| compound | symmetry | system | method | remark | result |
|---|---|---|---|---|---|
| PdNi4(101) surface | I4/mmm | 10.1 Å thick | HSE06 | doubtful: the cells may be in different spin or electronic states, so their differences needn't come from the stated change | near-Fermi-level density of states (DOS, window half-width ≈ 0.2 eV) 0.307 states/eV per atom; spin polarisation in the vicinity of the Fermi level -25.21 %; max. atomic spin moment m_s 1.237 μ_B |
| Hf5MnSb2(101) surface | I4/mcm | 12.2 Å thick | r2SCAN | - | near-Fermi-level density of states (DOS, window half-width ≈ 0.2 eV) 0.735 states/eV per atom; spin polarisation in the vicinity of the Fermi level 12.99 %; max. atomic spin moment m_s 2.303 μ_B |
| Rh4CoGa5(110) surface | P4/mmm | 6.3 Å thick | PBEsol | - | near-Fermi-level density of states (DOS, window half-width ≈ 0.2 eV) 0.554 states/eV per atom; spin polarisation in the vicinity of the Fermi level -9.36 % |
| Pt3S2Se2Te2 | Cm | - | PBEsol | - | near-Fermi-level density of states (DOS, window half-width ≈ 0.2 eV) 0.301 states/eV per atom; modulus of rigidity (Hill average) 37.16 GPa; Young's modulus (Voigt–Reuss–Hill average) 92.64 GPa; Poisson's ratio (Voigt–Reuss–Hill average) 0.246; polycrystalline longitudinal elastic wave velocity v_l 3.405 km s⁻¹; aggregate shear-wave velocity V_S 1.975 km s⁻¹ |
| Nb3N(100) surface | Pnma | 8.2 Å thick | r2SCAN | - | near-Fermi-level density of states (DOS, window half-width ≈ 0.2 eV) 0.565 states/eV per atom |
| PtCu2 | - | (001) film, roughly 11 Å in thickness, outermost Cu sites occupied by Ag | MS1 | doubtful | near-Fermi-level density of states (DOS, window half-width ≈ 0.2 eV) 0.474 states/eV per atom |
| Ti2VSi3 | Amm2 | - | LDA | - | near-Fermi-level density of states (DOS, window half-width ≈ 0.2 eV) 0.671 states/eV per atom |
| Ba2Sr3Pd(100) surface | Immm | 11.0 Å thick | r2SCAN | - | near-Fermi-level density of states (DOS, window half-width ≈ 0.2 eV) 1.089 states/eV per atom |